Simulation summary

HSE gives CdSn2Br6 (space group C2/m) a CBM effective mass of 0.54 mₑ.
HSE gives Sn6SiO8 (space group F-43m) (+2.25% shear strain between [110] and [001]) a computed direct gap Eg,dir of 2.709 eV.